Simulation summary

In2Nb3Cl9 (indium niobium chloride) (C2/m)
functional: r²SCAN
first-neighbor distance r(Nb–Cl): 2.46 Å
first-neighbor distance r(In–Cl): 2.87 Å

Sr2GeSe4 (Ama2)
functional: r2SCAN+rVV10
electron effective mass m*: 0.48 m₀

intermetallic CaNbRh (P4/nmm)
functional: r2SCAN+rVV10
partial DOS of Ca 3d states at E_F per eV and Ca atom: 0.48
partial DOS of Nb 4d states at E_F per eV and Nb atom: 0.51
partial DOS of Rh 4d states at E_F per eV and Rh atom: 0.25

CoFeCrO4 (cobalt iron chromium oxide) (P4122)
functional: r2SCAN+U
average partial charge on cobalt by Bader partitioning: 1.38 e
average partial charge on iron by Bader partitioning: 1.90 e
average partial charge on chromium by Bader partitioning: 1.86 e
average partial charge on oxygen by Bader partitioning: -1.28 e